Q: What does r2SCAN on HSE06 geometries give for Al on Zn's site next to a vacancy of Zn in wurtzite ZnO (P63mc) (charge 0, spin 1/2, about C1 symmetry, nucleus: Zn with 4 O at 1.97 to 1.98 Å, 4.81 Å from the atom with the most spin)?
A: The C_Q(⁶⁷Zn) is 2.40 MHz and the local spin population from Voronoi analysis is 0.003 electrons.